Compound	Symmetry	System	experiment	Method	Remark	Result
3C-AlN (110)	-	slab thickness = 6.2 Å	bulk AlN (zincblende, F-43m): band gap 5.34 eV	HSE06@PBE	-	calculated band gap 3.77 eV
SnGe2	P3m1	(11-20) surface, 8.5 Å film, hydrogen-capped	-	DFT-PBEsol	-	surface energy relative to the bulk and H2 molecules 0.353 J/m²
LiSbO$_2$	#99	ultrathin sheet, 1L	-	rVV10	doubtful	electron affinity 3.37 eV
Cs$_4$Li$_2$InGaCl$_{12}$	#139	-	-	PW91	-	hole mass (harmonic mean over directions) 1.678 m_e